GGA-PBEsol run on Ti diffusion along the (21-31) twin boundary in hcp Ru (remark: the same calculation in r2SCAN missed its lab check) finished: migration energy of the substitutional titanium–ruthenium vacancy complex along [-12-1-3] = 2.22 eV, migration barrier of the pair of substitutional Ti and a vacancy on Ru sites (in the plane, perpendicular to [-12-1-3]) = 2.22 eV